Calculated properties

compound & space group & system & theory & remark & result \\
\hline
SiH2I adsorbed on Si-terminated NbSi2(10-12) precovered with 6.5 Br per nm² & - & 1.53 nm² cell & rev-vdW-DF2 & this method missed its lab check on clean surfaces; the surface itself rearranges; the layer rearranges into a higher form than its reference, and a lower one may exist; a bond is so stretched that an adsorbate may be little more than its pieces; the clean surface was searched harder than the layer & change in adsorption energy from the clean surface (positive if weaker) 1.44 eV \\
one Xe atom on free-standing monolayer 1H-MoS2 with a hole of one ring (three Mo and three S columns) & - & in the physisorbed state & r2SCAN+rVV10 & - & distance from the sheet's mid-plane 0.06 Å; lateral distance from the defect's centre 0.01 Å; Bader charge of Xe 0.00 e; shortest distance from the guest Xe to the sheet's Mo 3.63 Å; largest displacement of an atom of the sheet 0.04 Å; net spin moment 0.00 μB \\
TaSi2(10-12) surface reaction SiHCl3* → SiHCl2* + Cl* (Si-terminated slab, 11.8 at./nm² of preadsorbed Si) & - & surface cell area 1.53 nm² & rev-vdW-DF2 & this method missed its lab check on clean surfaces' barriers; the clean surface's value is doubtful & energy of the transition state less that on the clean surface, both relative to the gas 0.02 eV \\
SiH3(NMe2) adsorbed on bare Si(111), with adatoms and rest atoms (2×2) & - & coverage 0.65 per nm², reacted: split into SiH3 (on Si) and C2H6N (on Si), 1 Si-N bond opened & RPBE-D3//r2SCAN+rVV10 & the same calculation in r2SCAN+rVV10 missed its lab check; other products may be lower & reactive adsorption energy from the gas (negative if exothermic) -1.81 eV \\
LiF (100) surface & - & ligand transfer F* + SiF3Cl → Cl* + SiF4, which hands Cl to a top Li atom (originally bonded to 5 F), 1.18 nm² surface cell & rev-vdW-DF2//r2SCAN+rVV10 & r2SCAN+rVV10 missed its lab check on barriers; a lower path may exist & activation barrier (from the adsorbed state) 0.70 eV; transition-state energy (relative to the separated reactants) 0.52 eV; reverse barrier (from the adsorbed products) 0.83 eV; overall barrier (largest rise from any state to a later one, desorption included) 0.70 eV \\
monoclinic HfO2 & P21/c & Al on Hf's site next to In on Hf's site, charge -2, atom: O with 1 Al at 1.86 Å, 1 Hf at 2.08 Å and 1 In at 2.16 Å, 1.9 Å from the defect & HSE06 ΔSCF on r2SCAN geometries & such values missed their lab check & core-level O 1s binding-energy shift (relative to the same site in the perfect crystal) -0.93 eV; core-level O 1s binding-energy shift (relative to the mean over O's sites in the perfect crystal) -1.19 eV \\
IrCl(CO)3 on the (111) surface of iridium precovered with 5.8 CO species per nm² & - & surface cell area 1.03 nm² & RPBE//rev-vdW-DF2 & the same calculation in rev-vdW-DF2 missed its lab check on clean surfaces; the layer rearranges into a higher form than its reference, and a lower one may exist; it may split as it lands & change in adsorption energy from the clean surface (positive if weaker) 1.64 eV \\
cyclo[C(CH)CHCHCHCH](a) → CHCHCHCHCCH(a) step on a HfN(100) slab with mixed Hf–N termination & - & - & rev-vdW-DF2 & not checked against measurements & reaction energy (each species adsorbed separately) 0.79 eV \\